formula & symmetry & system & method & remark & result \\
\hline
trigonal Te & - & Au interstitial, with Δμ_Au = 0 eV relative to the elemental phase & r2SCAN+rVV10 with HSE06 band edges + a hydrogenic model with r2SCAN's band mass & an unsure finite-size correction; a lower state may be missing; not checked against measurements & formation energy with Fermi level at valence band top (charge 0) 1.35 eV \\
monoclinic As$_{2}$Se$_{3}$ & P2$_{1}$/c & Mn interstitial, optimal growth conditions for doping, Mn at -1.76 eV on a chemical-potential scale where the pure element is 0 & r2SCAN+rVV10 with HSE06 band edges & a lower state may be missing; not checked against measurements & formation energy with Fermi level at valence band top (charge -3) 7.22 eV; formation energy with Fermi level in mid gap 1.43 eV \\
α-Bi$_{2}$Te$_{3}$ & - & Co interstitial, optimal growth conditions for doping, Co at 0 eV on a chemical-potential scale where the pure element is 0 & r2SCAN+rVV10 with HSE06 band edges & a lower state may be missing; not checked against measurements & formation energy with Fermi level at valence band top (charge +3) 1.00 eV; formation energy with Fermi level at valence band top (charge +2) 0.25 eV; formation energy with Fermi level at valence band top (charge +1) 0.55 eV; formation energy with Fermi level at valence band top (charge -1) 2.55 eV; formation energy with Fermi level in mid gap 0.97 eV \\
tetragonal perovskite BaTiO$_{3}$ & - & Pd-for-Ti substitution, chemical potentials referenced to the elemental phases & HSE06 & the perfect host is probably unstable at 0 K; a lower state may be missing; a hybrid suits this metal reservoir poorly; not checked against measurements & formation energy with Fermi level at valence band top (charge -3) 15.41 eV \\